Relaxed structures from a DFT study of these cases:
- bulk polar (Pca21) Hf0.5Zr0.5O2; ordered alloy, stress-free
- bulk rock-salt HfN; stress-free
- a shorted capacitor of polar (Pca21) Hf0.5Zr0.5O2 (001) between HfN(001) electrodes; 8 cation planes thick, ordered alloy, rock-salt HfN strained to fit the film, abrupt single-domain model

They can include metastable forms, forms that only their symmetry keeps from distorting, and reference structures, such as a clean host or a free molecule. Many lattices were held, and may come from another functional. Learned potentials proposed many of the starting structures, and made any amorphous part.

A periodic stack of film and electrode (41 Hf, 25 N, 64 O and 16 Zr atoms), relaxed in r2SCAN+rVV10 with its third lattice vector free:
146
Lattice="5.2469 5.0351 0 -5.2438 5.0351 0 1.0752 -2.0324 32.4715" pbc="T T T"
O 0.69 1.62 0.534
O -3.384 4.293 0.801
O 1.536 6.429 0.958
O -1.419 6.493 1.019
O -0.78 9.056 0.992
O -1.001 3.726 1.135
O 1.767 3.757 1.205
Hf 0.25 7.51 2.243
Hf 0.269 2.678 2.346
Zr -2.267 4.996 2.437
Zr 2.802 5.022 2.456
O -0.703 1.028 3.067
O 1.93 1.561 3.176
O -0.616 6.066 3.33
O 1.9 6.59 3.34
O -3.977 3.947 3.485
O 3.895 3.625 3.573
O -1.285 3.636 3.689
O 1.292 4.004 3.657
Hf -0.04 -0.057 4.81
Zr -2.684 2.62 4.938
Zr 2.594 2.584 4.894
Hf -0.016 4.971 4.991
O 3.481 5.973 5.637
O 0.811 1.588 5.666
O -1.778 5.973 5.708
O 0.865 6.596 5.806
O 4.201 3.625 6.137
O -3.725 4.004 6.139
O -1.071 3.617 6.225
O 1.555 3.94 6.179
Hf 0.293 2.615 7.448
Zr 2.905 5.002 7.423
Zr -2.341 4.979 7.466
Hf 0.274 7.686 7.457
O -0.599 0.968 8.224
O 2.023 1.632 8.195
O -0.601 6.023 8.24
O 2.036 6.68 8.219
O -1.282 3.629 8.742
O 3.947 3.639 8.709
O -3.928 4.002 8.722
O 1.311 4.003 8.705
Hf -0.053 -0.06 9.982
Zr -2.667 2.635 9.997
Zr 2.577 2.624 9.979
Hf -0.043 4.979 9.981
O 0.813 1.61 10.739
O -1.789 5.98 10.732
O 3.481 6 10.772
O 0.841 6.641 10.773
O 1.522 3.986 11.228
O -1.09 3.631 11.266
O 4.165 3.62 11.262
O -3.727 3.996 11.269
Hf 0.242 2.622 12.507
Zr -2.331 4.994 12.534
Zr 2.873 4.989 12.508
Hf 0.291 7.673 12.529
O 1.98 1.632 13.228
O -0.601 6.033 13.295
O 2.033 6.669 13.288
O -0.639 1.024 13.445
O 1.261 3.987 13.718
O -1.289 3.651 13.803
O 3.948 3.664 13.781
O -3.926 3.993 13.824
Zr 2.57 2.629 14.969
Hf -0.048 -0.122 15.11
Zr -2.614 2.627 15.063
Hf -0.04 4.981 15.106
O -1.825 5.949 15.707
O 0.864 6.698 15.807
O 0.91 1.477 16.018
O 1.638 4.124 16.103
O 3.609 6.057 16.126
O 4.188 3.498 16.292
O -3.651 4.006 16.346
O -1.031 3.581 16.361
Zr 2.396 0.661 17.535
Hf -0.538 2.092 17.587
Hf 0.63 7.735 17.628
Zr 2.851 4.36 17.668
O -0.104 -0.009 18.101
O 1.949 6.16 18.15
O 1.35 2.682 18.177
O -1.167 6.806 18.159
N -1.025 2.017 19.923
N 3.077 4.005 20.017
N 0.9 7.993 20.051
Hf -0.086 -0.027 20.207
N 2.05 0.899 20.168
Hf 1.028 3.006 20.238
Hf -2.181 3.907 20.199
Hf -1.107 6.943 20.236
N -0.05 4.969 20.259
Hf 1.985 5.994 20.257
Hf 2.012 0.917 22.423
Hf -1.133 1.949 22.373
N 0.989 2.952 22.448
N -2.164 3.988 22.429
Hf 3.091 4.007 22.394
Hf 0.994 7.978 22.397
N -0.044 -0.075 22.45
N 4.105 1.938 22.457
Hf -0.084 4.955 22.462
N 1.989 5.97 22.488
N 2.014 0.944 24.65
Hf -0.088 -0.074 24.673
N -1.127 1.939 24.656
Hf 4.126 1.952 24.689
Hf 0.975 2.951 24.686
Hf -2.19 3.947 24.674
N 3.077 3.963 24.668
N -0.067 4.962 24.674
Hf 2.035 5.987 24.684
N 0.966 7.991 24.66
Hf 2.03 0.938 26.898
Hf -1.107 1.945 26.918
N 4.116 1.956 26.927
N 0.962 2.951 26.911
N -2.175 3.949 26.913
Hf 3.051 3.955 26.932
Hf -0.09 4.98 26.891
N 2.033 5.973 26.916
Hf 0.972 7.99 26.933
N -0.086 -0.064 26.955
Hf 4.105 1.919 29.149
Hf 0.939 2.945 29.116
Hf -2.138 3.988 29.134
N -0.07 4.988 29.148
Hf 1.966 6.017 29.14
Hf -0.037 -0.086 29.201
N 2.004 0.919 29.157
N -1.085 1.927 29.191
N 3.009 3.97 29.214
N 0.993 8.013 29.335
O 4.049 2.188 31.246
O 0.962 2.921 31.226
O -1.947 3.697 31.201
O 2.226 6.061 31.219
O -0.485 -0.067 31.296
Zr 2.79 3.932 31.533
Hf -0.799 1.919 31.83
Hf -3.866 2.885 32.063
Zr 3.659 0.453 32.407
